Simulation summary

crystal  space group  method  result
Ti2YO5  Pmn2_1  r²SCAN+U with the gap of HSE06, with independent particles  film's extinction coefficient k at 365 nm 0.07; film's refractive index n at 365 nm 2.06
Nb4Ga4Sr7BaO24  P3m1  PBE0  electronic permittivity 4.07; lowest optical vibration at Γ -103 cm⁻¹; highest vibration at Γ, with the longitudinal shift 876 cm⁻¹